First-principles data

rhombohedral Sn6AuNi5 (space group R-3, No. 148), biaxial ε∥ = -2.25%, (0001) plane by HSE06 hybrid DFT => calculated VBM–CBM gap 0.00 eV